Computed values

Task: estimate the PBEsol result for the (11-20) facet of magnesium nickel phosphide (MgNi4P2) in R-3m, No. 166 (9.4 Å thick film).
Answer: computed band-gap energy 0.0 eV